Simulation summary

Task: estimate the r2SCAN-L result for 4H-silver (P6₃/mmc, No. 194) (biaxially strained by +1% in the (0001) plane) (remark: doubtful).
Answer: energy relative to the unstrained cell 1.819 meV/atom

Q: What does LAK give for GaAlAsSb (Pmm2, No. 25) (biaxially strained by -1% in the (001) plane)?
A: The energy relative to the unstrained cell is 1.520 meV/atom and the mean in-plane stress, positive in tension is -0.992 GPa.

Q: What does r2SCAN meta-GGA give for Mg₃ZnO₄ (R-3m, No. 166) (-0.8% axial strain in the [1-100] direction)?
A: The energy relative to the unstrained cell is 0.619 meV/atom and the uniaxial stress, positive in tension is -2.460 GPa.

Task: estimate the vdW-DF2 result for silicon-III (under biaxial strain of +1% in the (111) plane, other dimensions fixed).
Answer: energy relative to the unstrained cell 2.207 meV/atom and mean in-plane stress, positive in tension 1.685 GPa

Q: What does r2SCAN+SOC give for MgHg₂ZnSe₄ (R3m, No. 160) (+0.8% axial strain in the [0001] direction)?
A: The energy relative to the unstrained cell is 0.357 meV/atom and the uniaxial stress, positive in tension is 0.538 GPa.

Q: What does r2SCAN meta-GGA give for TlHfS2Cl (P21/m) (+3% uniaxial strain along [010], other dimensions held)?
A: The energy relative to the unstrained cell is 6.645 meV/atom and the uniaxial stress, positive in tension is 2.593 GPa.

Task: estimate the MACE-MPA-0 (machine-learned potential) result for Ba₂Nb₂O₇ (C2/m, No. 12) (-1.5% axial strain in the [010] direction).
Answer: energy relative to the unstrained cell 0.502 meV/atom and uniaxial stress, positive in tension -0.490 GPa

Q: What does DFT (PBEsol) give for cubic cesium potassium antimonide (under biaxial strain of -3% in the (001) plane, other dimensions fixed)?
A: The energy relative to the unstrained cell is 7.988 meV/atom and the mean in-plane stress, positive in tension is -1.144 GPa.

Q: What does PET-OMat-S (machine-learned potential) give for D023 Pd₃In (+2% axial strain in the [001] direction)?
A: The energy relative to the unstrained cell is 1.348 meV/atom and the uniaxial stress, positive in tension is 1.292 GPa.

Task: estimate the rVV10 result for Ti₂Sn₃S₇Se₃ (P3m1, No. 156) (+1.5% axial strain along [11-20] at fixed cross-section) (remark: doubtful: the cells may differ in a second way, such as a distortion that only some of them made, so their differences needn't come from the stated change).
Answer: energy relative to the unstrained cell 1.690 meV/atom

Q: What does rVV10 give for HfPtS₄ (P-3m1, No. 164) (biaxially strained by -1% in the (0001) plane)?
A: The energy relative to the unstrained cell is 2.492 meV/atom and the mean in-plane stress, positive in tension is -1.870 GPa.

Q: What does r2SCAN meta-GGA give for Lu₂Ti₂O₇ (lutetium titanate) (C2/m, No. 12) (-3% axial strain in the [001] direction)?
A: The energy relative to the unstrained cell is 5.062 meV/atom and the uniaxial stress, positive in tension is -3.723 GPa.

Task: estimate the PET-MAD-S 1.6 (machine-learned potential) result for Y₆WO₁₂ (R-3, No. 148) (under biaxial strain of +3% in the (11-20) plane, other dimensions fixed).
Answer: energy relative to the unstrained cell 24.05 meV/atom and mean in-plane stress, positive in tension 8.833 GPa

Task: estimate the PET-MAD-S 1.6 (machine-learned potential) result for fcc gold (+3% axial strain along [001] at fixed cross-section).
Answer: energy relative to the unstrained cell 6.816 meV/atom and uniaxial stress, positive in tension 4.014 GPa

Q: What does DFT (PBEsol) give for KB₃S₅ (P1, No. 1) (-1.2% axial strain in the [010] direction)?
A: The energy relative to the unstrained cell is 1.305 meV/atom and the uniaxial stress, positive in tension is -1.438 GPa.

Task: estimate the DFT (PBEsol) result for Mg₂CdZn₂Se₅ (R3m, No. 160) (biaxially strained by +0.5% in the (0001) plane).
Answer: energy relative to the unstrained cell 0.373 meV/atom and mean in-plane stress, positive in tension 0.476 GPa